Computed values

1. rock-salt InAs [Fm-3m], (311) surface: r2SCAN work function 4.75 eV; vs experimental value: InAs (F-43m): work function 4.55 eV (300 K, photoelectric emission)
2. (113)-oriented CsCa3O surface [P4/nmm]: r2SCAN work function 2.18 eV
3. (10-14)-oriented ScReC2 surface [P63/mmc]: r2SCAN work function 3.80 eV
4. Ni3B [Pnma], (201) surface, no spin: r2SCAN+rVV10 work function 5.12 eV
5. (001)-oriented Ru2GeSi surface [Pmma]: r2SCAN work function 4.79 eV
6. TiCoGe [F-43m], (210) surface: r2SCAN work function 4.30 eV
7. (100)-oriented YPtGe surface [Pnma]: r2SCAN work function 2.51 eV
8. (10-10)-oriented MAX-phase Ti2GaN surface: r2SCAN work function 3.88 eV
9. delta′-NbN [P63/mmc], (10-11) surface: r2SCAN work function 3.72 eV; vs experimental value: NbN (phase not stated): work function 3.92 eV
10. (110)-oriented NiSb2 surface [Pnnm], NM calculation: r2SCAN work function 4.30 eV
11. (10-14)-oriented Ni3Ga3Ge2 surface [R-3m], NM calculation: r2SCAN work function 4.55 eV
12. (109)-oriented ZrNi3P3 surface [I4/mmm], NM calculation: r2SCAN work function 4.63 eV
13. (100)-oriented ScZrC surface [F-43m]: r2SCAN work function 3.08 eV
14. Ir2B [P21/m], (110) surface: r2SCAN work function 5.41 eV
15. Ta8Nb4N11 [R-3m], (10-14) surface: r2SCAN work function 4.85 eV
16. (100)-oriented Fe5Al6 surface [Immm]: r2SCAN work function 4.47 eV
17. (001)-oriented CeOsSi surface [P4/nmm]: r2SCAN work function 2.18 eV
18. (112)-oriented Li3Sn7Te10 surface [P4/mmm]: r2SCAN work function 4.81 eV
19. (321)-oriented Zr3Al surface [Pm-3n]: r2SCAN work function 3.53 eV
20. ScZr2N3 [Pnma], (102) surface: r2SCAN work function 1.95 eV
21. (210)-oriented Tm2InSi2 surface [P4/mbm]: r2SCAN work function 4.06 eV
22. Zr2Ta2W3O2 [I4/mmm], (110) surface: r2SCAN+rVV10 work function 4.29 eV
23. TiNbO3 [R-3], (01-12) surface: r2SCAN work function 3.15 eV
24. (101)-oriented Sc2Os surface [Pnma]: r2SCAN work function 3.55 eV
25. tetragonal Mo5Si3 [I4/mcm], (100) surface: r2SCAN work function 4.07 eV
26. Cr2B [I4/mcm], (112) surface, no spin: r2SCAN work function 4.03 eV; vs experimental value: Cr2B (phase not stated): work function 2.58 eV (298 K)
27. (112)-oriented TaWPt2 surface [I-4m2]: r2SCAN work function 4.96 eV
28. (0001)-oriented Er2RhAs2 surface [P63/mmc]: r2SCAN+rVV10 work function 4.29 eV
29. (010)-oriented PbBi surface [Cmcm]: optB86b-vdW work function 4.30 eV
30. (11-1)-oriented RhSb2 surface [P21/c]: r2SCAN+rVV10 work function 4.57 eV
31. (01-2)-oriented MnFe4Ga surface [P-1]: r2SCAN work function 3.96 eV
32. (10-12)-oriented BaAuSb surface [P63/mmc]: r2SCAN work function 3.34 eV